Calculated properties

Al1 N1, complex of Zr at the Al position and Zr at the Al position (Zr_Al–Zr_Al), charge -1, spin 1/2, about Cs symmetry, nucleus: Al with 4 N at 1.83 to 1.90 Å, 3.25 Å from the atom with the most spin, mean of 2 alike / HSE06 / ²⁷Al nuclear quadrupole coupling constant (NQCC): -3.35 MHz / η_EFG: 0.72 / Voronoi spin population of the atom: 0.005 electrons / atomic s spin population ρs (PAW sphere): 0.002 electrons / integrated p spin density inside the atomic PAW sphere: 0.002 electrons / d-projected spin magnetization within the atom's PAW sphere: 0.001 electrons
θ-Al2O3, complex of F at the O position and Mg at the Al position (F_O–Mg_Al), charge +1, spin 1/2, on the O site with 3 Al at a mean 1.83 Å and the Al site with 6 O at a mean 1.93 Å, about C1 symmetry, nucleus: Al with 4 O at 1.73 to 1.83 Å, 1.83 Å from the atom with the most spin / r2SCAN on HSE06 geometries (remark: HSE06, which gave the structure, may spread the hole too far) / ²⁷Al nuclear quadrupole coupling constant (NQCC): 8.90 MHz / Voronoi spin population of the atom: -0.004 electrons